Simulation summary

LAK ΔSCF on r²SCAN geometries run on amorphous 5:1:3 indium-gallium-zinc oxide, O atom (of those within 4 Å) whose 1s level changes most at an O vacancy (charge +2) (remark: not checked against measurements; a learned potential made the glass; some sites aren't minima in HSE06; some sites include a lasting rearrangement of the glass) finished: 1σ spread of the O 1s core-level binding-energy shift over 16 sites = 0.34 eV
CCSD(T)//ωB97X-D3(BJ) run on gas-phase dissociation Me2SO2 → CH3SO2CH2 + H, parent molecule: dimethyl sulfone (remark: not checked against measurements) finished: bond dissociation energy at 0 K = 4.44 eV